DFT results

formula; symmetry; case; functional; remark; energy of substitution [eV]
NaAg3ZrSe4; P-43m; Sr on the Na site (SrNa), substituted fraction x = 1/4; HSE06 hybrid DFT; doubtful: it includes the strain energy of another functional's geometry; -0.08